Formula  Space group  Method  Remark  Mixing energy relative to AgTe$_3$ and AgSe$_3$ in the Im$\bar{3}$m structure [meV atom⁻¹]
AgTeSe2  I4/mmm  r2SCAN meta-GGA  doubtful: it includes the strain energy of another functional's geometry  -21.98